Q: What does r2SCAN give for Y3Ag3Ga8 (Immm)?
A: The bulk modulus is 88 GPa.

Q: What does r2SCAN give for Au6 Pd2 Sc1 (C2/m, #12)?
A: The bulk modulus is 152 GPa.

Q: What does r²SCAN+rVV10 give for α-gold monoselenide?
A: The bulk modulus is 38 GPa.

Task: estimate the r2SCAN result for Au2 In3 Ir1 Y3 (P6̄2m, #189).
Answer: bulk modulus 100 GPa

Task: estimate the r²SCAN+rVV10 result for Ba3 La1 Te4 (Cmmm, #65).
Answer: bulk modulus 38 GPa

Q: What does r2SCAN give for HfTiNi2Cu2Ga2 (P-4m2)?
A: The bulk modulus is 166 GPa.

Q: What does r²SCAN+U give for Cr3 O8 Sr2 Y1 (P4/mmm, #123)?
A: The bulk modulus is 151 GPa.

Q: What does r2SCAN give for CaP2 (P21/c)?
A: The bulk modulus is 36 GPa.

Q: What does r2SCAN give for Bi1 Ga1 Mg2 O6 (R3, #146)?
A: The bulk modulus is 164 GPa.

Task: estimate the r2SCAN result for B1 S6 Y3 (Cmc2₁, #36).
Answer: bulk modulus 71 GPa

Task: estimate the r²SCAN+rVV10 result for Mg1 Mn1 Se2 (P4̄m2, #115).
Answer: bulk modulus 52 GPa

Q: What does r2SCAN give for Cu2 O10 P2 U1 (C2/m, #12)?
A: The bulk modulus is 87 GPa.

Q: What does r2SCAN give for Au3 Sc2 Y1 (P4/mmm, #123)?
A: The bulk modulus is 109 GPa.

Task: estimate the r2SCAN result for Ba1 Er2 O5 Zn1 (Pnma, #62).
Answer: bulk modulus 146 GPa

Task: estimate the r²SCAN+rVV10 result for CaSnS2F (P4/nmm).
Answer: bulk modulus 57 GPa

Q: What does r2SCAN give for Sc2MgCBi (P4/mmm)?
A: The bulk modulus is 93 GPa.

Q: What does r2SCAN give for Pr2 Zn17 (R3̄m, #166)?
A: The bulk modulus is 91 GPa.

Task: estimate the r2SCAN result for B1 Gd3 O3 S3 (P1̄, #2).
Answer: bulk modulus 98 GPa

Task: estimate the r²SCAN+rVV10 result for Ag2 Mg1 P2 S6 (C2/c, #15).
Answer: bulk modulus 41 GPa

Task: estimate the r2SCAN result for Au1 Ir1 Y2 (P4/mmm, #123).
Answer: bulk modulus 111 GPa

Q: What does r2SCAN give for Co2 Ga3 (P3̄m1, #164)?
A: The bulk modulus is 141 GPa.

Task: estimate the r2SCAN result for Ge4 Pt2 Y3 (C2/m, #12).
Answer: bulk modulus 104 GPa

Task: estimate the r2SCAN result for As1 S1 Y1 (Pnma, #62).
Answer: bulk modulus 88 GPa

Task: estimate the r2SCAN result for Ba1 Cu2 Se2 (I4/mmm, #139).
Answer: bulk modulus 62 GPa